When an O atom (bonded to 3 In and 1 Ga; 2.69 Å from the defect) at an O vacancy (charge 0; the missing O was bonded to 3 In and 1 Ga; nearest metals In at 1.7 Å, In at 2.0 Å, Ga at 2.4 Å, In at 2.7 Å and In at 3.6 Å) in amorphous InGaO_x (In/Ga = 3/1) is calculated with LAK on r2SCAN geometries (remark: such values missed their lab check; a learned potential made the glass), the quadrupole coupling C_Q of ¹⁷O is 4.20 MHz.

We ran HSE06+rVV10 on r2SCAN+rVV10 geometries on an Pt adatom on a free-standing 1H-MoS₂ monolayer with a single top-side S vacancy, biaxially stretched by 4% (as adsorbed, incident from above, supercell with 80 atoms in the sheet) and found that its highest filled level relative to the vacuum (on the atom's side) is -6.07 eV and its lowest empty level relative to the vacuum (on the atom's side) is -4.87 eV.

When BN in the cubic F-43m structure with 3.12% of the N atoms replaced by O (2.7×10²¹ cm⁻³) (periodic dopants in the neutral charge state, lattice vectors of the r2SCAN-relaxed undoped host, spin-orbit effects omitted) is calculated with LAK on r2SCAN geometries (remark: not checked against measurements), the dopant scattering potential for electrons (rms matrix element times cell volume, between states 1.74 Å⁻¹ apart and 0.00 eV from the band edge) is 96 eV Å³.

When the reaction Sr(CF3COO)* + F* + CF3COOH(g) → Sr(CF3COO)2* + HF(g) at a top Sr atom (originally bonded to 7 F) on SrF₂(111) facet (1.29 nm^2 surface supercell) is calculated with r2SCAN+rVV10 (remark: not checked against measurements), the reaction energy of the ligand's uptake is -0.18 eV.

We ran transition-state theory on r2SCAN+rVV10 on the reaction Bi (second layer) + Si (top layer) → Bi (top layer) + Si (second layer) (direct exchange between the top two layers; the two bonded atoms swap places directly, with no adatom or vacancy to help) on clean Si(001)-2×1 (2.36 nm² cell) (remark: not checked against measurements) and found that its log10 of the rate constant of crossing the barrier in s⁻¹ (from an intermediate, 400 °C) is 8.0, its log10 of the rate constant of crossing the barrier in s⁻¹ (from an intermediate, 600 °C) is 9.2, its log10 of the rate constant of crossing the barrier in s⁻¹ (from an intermediate, 800 °C) is 9.9 and its log10 of the rate constant of crossing the barrier in s⁻¹ (from an intermediate, 1000 °C) is 10.5.

We ran DD-PBE0 on HSE06 geometries on oxygen-site fluorine adjacent to titanium-site magnesium in antiferrodistortive SrTiO₃ (charge 0, spin 1/2, on the O site with 4 Sr and 2 Ti at a mean 2.49 Å, about C1 symmetry, nucleus: O with 1 Ti at 1.84 Å, 1 Mg at 2.01 Å and 4 Sr at 2.72 to 2.85 Å, 2.78 Å from the atom with the most spin) (remark: this charge is never the stable one; some of the distortion may be the host's own) and found that its isotropic ¹⁷O hyperfine coupling a is -8.49 MHz, its axial ¹⁷O hyperfine coupling b (A∥ = a + 2b) is -9.65 MHz, its quadrupole coupling eQVzz/h of ¹⁷O is -1.18 MHz and its net spin on the atom (in its Voronoi cell) is 0.056 electrons.

When nitrogen-site antimony in aluminum nitride AlN (charge +2, spin 1, about Cs symmetry, nucleus: Al with 4 N at 1.84 to 1.95 Å and 1 Al at 2.58 Å, 4.68 Å from the atom with the most spin, mean of 2 alike) is calculated with HSE06 hybrid DFT, the net spin on the atom (in its Voronoi cell) is 0.010 electrons, the net s spin on the atom (in its PAW sphere) is 0.001 electrons, the net p spin on the atom (in its PAW sphere) is 0.005 electrons and the net d spin on the atom (in its PAW sphere) is 0.002 electrons.

We ran HSE06 hybrid DFT on HfO₂ (monoclinic, P21/c) with anion-site fractions of 3.12% N and 3.12% H (no external stress, supercell composition Hf₃₂O₆₀N₂H₂) (remark: not checked against measurements) and found that its shortest edge of the pseudocubic cell is 5.134 Å, its middle edge of the pseudocubic cell is 5.169 Å and its longest edge of the pseudocubic cell is 5.303 Å.

When one H2 molecule in non-crystalline LaAlO₃ (at one cell's bottleneck, in a ring of 2 Al, 2 La and 4 O atoms, centred 1.13 Å from the nearest atom of the undisturbed glass, closest contact H to O 1.87 Å) is calculated with r2SCAN on r2SCAN+rVV10 geometries (remark: not checked against measurements; a learned potential made the glass; bonds of the glass change; for the intact gas, which may also react with the glass), the barrier to permeation (highest point of the easiest path through the glass, relative to the free gas) is 1.40 eV.

We ran r2SCAN meta-GGA on tantalum at an interstitial site in gallium nitride GaN (in the q = +3 charge state) (remark: metastable, as the same atoms form a lower defect) and found that its Bader charge of Ga (one atom 1.2 Å from the defect's centre) is 0.86 e, its Bader charge of N (one atom 1.8 Å from the defect's centre) is -1.60 e, its Bader charge of N (mean over 2 atoms 2.1 Å from the defect's centre) is -1.59 e, its Bader charge of Ga (mean over 2 atoms 2.6 Å from the defect's centre) is 1.59 e, its Bader charge of N (mean over 2 atoms 2.8 Å from the defect's centre) is -1.62 e and its Bader charge of Ga (mean over 2 atoms 2.9 Å from the defect's centre) is 1.56 e.

We ran r2SCAN+rVV10 on a single Co atom adsorbed on Ta(110) at a biaxial strain of −3% (remark: functionals disagree on its spin) and found that its distance to the nearest Ta atom (at the easiest hop's saddle) is 2.43 Å, its height above the clean surface's outermost atom (at the easiest hop's saddle) is 1.89 Å, its Bader charge (at the easiest hop's saddle) is -0.41 e and its magnitude of its Hirshfeld spin moment (at the easiest hop's saddle) is 1.86 μB.

We ran harmonic transition-state theory on optB88-vdW//rev-vdW-DF2 on the reaction AlH3(N(CH3)3)* → AlH3* + N(CH3)3* on Al/Rh-terminated RhAl(110) precovered with 15.8 Al per nm² (cell cross-section 1.01 nm^2) (remark: the same calculation in rev-vdW-DF2 missed its lab check on clean surfaces' barriers; the barrier may be too high, as the path starts above the reactants' lowest state; the surface itself rearranges; may be too fast, as any rise to the separated fragments isn't counted) and found that its log10 of the reaction probability per collision from the gas (300 °C) is 0.0.

We ran HSE06 hybrid DFT on Pca21-phase HfO₂ with strontium on 3.12% of its cation sites, 1.56% of its O sites vacant to compensate and a further 3.12% vacant without compensation (relaxed lattice parameters and positions (zero stress), one Hf₃₁SrO₆₁ SQS, no configurational averaging) (remark: not checked against measurements) and found that its computed band gap (counting any defect levels) is 2.43 eV.

We ran r2SCAN molecular dynamics on the recoil ejection of HfBr from the surface of monoclinic HfO₂(1̄11), initially bare, with 0.8 HBr per nm² added (outward-normal kick to the whole HfBr group incl. shared ligands, 6 Hf-O and 2 Br-Hf bonds to the surface, Hf 2.03 Å below the highest atom, 1.31 nm² cell, 0 K, one trajectory, 22.89 eV recoil, departing fragment = kicked atoms plus ligands that stayed on them, minus any that broke away) and found that its rise of the departing fragment (at 13.3 fs) is 0.54 Å, its rise of the departing fragment (at 26.8 fs) is 1.05 Å, its rise of the departing fragment (at 40.3 fs) is 1.51 Å, its rise of the departing fragment (at 56.8 fs) is 2.03 Å, its rise of the departing fragment (at 74.8 fs) is 2.54 Å and its rise of the departing fragment (at 94.3 fs) is 3.01 Å.

We ran harmonic transition-state theory on r2SCAN+rVV10//rev-vdW-DF2 on Rh(hfac)(CO)₂* → Rh(hfac)(CO)* + CO* on Rh(111) at 10.2 Si per nm² precoverage (1.57 nm² cell, hfac: hexafluoroacetylacetonate) (remark: the same calculation in rev-vdW-DF2 missed its lab check on clean surfaces' barriers; the surface itself rearranges; the barrier may be too high, as the path starts above the reactants' lowest state; the slab's lower magnetic state isn't used; may be too fast, as any rise to the separated fragments isn't counted) and found that its log10 of the forward rate constant in s⁻¹ (200 °C) is -0.5, its log10 of the forward rate constant in s⁻¹ (300 °C) is 2.1 and its log10 of the forward rate constant in s⁻¹ (400 °C) is 4.0.

We ran ωB97M-V/SMD//B3LYP-D4 on the Sn–N bond-breaking reaction of SnF₃-NHSn(OH)₃ (a cluster representing an oxidized tin nitride surface) with F⁻ in water (1 M etchant, 3 more waters treated explicitly, bond from the metal to the incoming group forms first) (remark: this method missed its lab check; a lower path may exist; the metal has fewer neighbors than in many solids, so may react far more easily than its film; the metal may hold too few waters; ωB97M-V's barriers on metals are below measured ones; forms with a further bridge, which can be much lower, were left out) and found that its Gibbs energy barrier at 25 °C (largest rise from the reactants or any minimum reached first) is 105.5 kJ/mol and its log10 of the Eyring rate per bond in s⁻¹ (25 °C, 1 mol/L of etchant) is -5.7.

When In on W's site in amorphous W50Si20N30 (mean over sites) is calculated with RPBE on r2SCAN geometries (remark: not checked against measurements; a learned potential made the glass; only 1 site gave a value; sites were chosen for an easy hop of the host's atom), the binding energy to a neighbouring W vacancy (positive if they attract) is 0.68 eV, the barrier to hop into a neighbouring W vacancy is 0.35 eV and the activation energy of the vacancy hop relative to W's own (barrier difference less binding) is -2.42 eV.

We ran DD-r2SCAN on titanium-site iron in rutile TiO₂ (P4₂/mnm, no. 136) (total spin moment of 3 μB in the +1 charge state and 4 μB in the 0 charge state) (remark: one charge is never the lowest (negative U); the spin is unsure; depends on the cell's size; from an extrapolated curve; such barriers missed their lab check, and real ones can be far lower) and found that its classical capture barrier from the configuration-coordinate curves (electron capture at charge +1) is 0.79 eV and its Marcus capture barrier (electron capture at charge +1) is 0.82 eV.

When an ordered monolayer of the phosphonic acid C8H19O3P (R-PO(OH)2 → RPO3* + H2, R = octyl) on adsorbate-free Pt(111) surface (2-molecule cell, 4.28 molecules/nm²) is calculated with rev-vdW-DF2 (remark: this kind of calculation missed its lab check), the monolayer thickness (from the uncoated surface's top atom to the molecules', not counting H) is 10.7 Å.

When an O atom (bonded to 2 In and 1 Ga; to 3 In and 1 Ga without the defect; 3.32 Å from the defect) at interstitial H (charge -1; as a hydroxyl; nearest metals Ga at 2.5 Å, Ga at 2.5 Å, In at 2.6 Å, In at 2.7 Å and In at 2.8 Å) in amorphous multicomponent oxide with In, Ga and Zn cations in a mole ratio of 4:1:1 is calculated with r2SCAN meta-GGA (remark: such values missed their lab check; a learned potential made the glass; the structure isn't a minimum in HSE06; metals trap two of the electrons, and in HSE06 such forms are almost never as stable as charge +1), the quadrupole coupling C_Q of ¹⁷O is 4.01 MHz and the field-gradient asymmetry η is 0.78.

We ran RPBE on interstitial F at the metastable form of the coincidence interface of C54 TiSi2(001) with N-terminated TiN(111) (one solute atom per 1.38 nm², matched at 7:19 surface cells, rotated by 4.2°, TiN strained by -3.1% and -3.6%, with a the shortest axis and c the longest) (remark: the same calculation in r2SCAN missed its lab check; an idealized interface, with no sites tried inside the TiN; the clean interface may be only metastable; the fracture surfaces are metastable; the host has moments that may be an artifact; the conductor would break within itself first) and found that its Rice-Wang change in the work of separation per solute atom (negative if embrittling) (solute on the TiN fracture surface) is -1.09 eV.

When P21/c monoclinic ZrO₂ with cation-site Sc (6.25%) and anion-site Cl (3.12%) (relaxed lattice parameters and positions (zero stress), one Zr₃₀Sc₂O₆₂Cl₂ SQS, no configurational averaging) is calculated with r2SCAN+rVV10 (remark: not checked against measurements), the mean optical permittivity is 4.96.

We ran r2SCAN meta-GGA on Cu substituting for In at the In core of a 90° Shockley partial in indium phosphide InP (F4̄3m, no. 216) (Burgers vector 1/6⟨112⟩, line along ⟨110⟩, glide plane (111), core structure: glide set, with the double-period reconstruction, one defect per 16.7 Å of line) and found that its distance from Cu to its nearest atom (in the bulk, charge -2) is 2.31 Å and its Löwdin charge of Cu (in the bulk, charge -2) is 0.76 e.

When an O atom (bonded to 1 In and 3 Zn; 3.92 Å from the defect) at interstitial H (charge +1; as a hydroxyl; nearest metals Zn at 2.3 Å, Zn at 2.5 Å, Zn at 2.5 Å, Zn at 2.5 Å and In at 2.6 Å) in amorphous In-Zn oxide (In:Zn = 1:3) is calculated with r2SCAN meta-GGA (remark: such values missed their lab check; a learned potential made the glass), the quadrupole coupling C_Q of ¹⁷O is -2.73 MHz and the field-gradient asymmetry η is 0.47.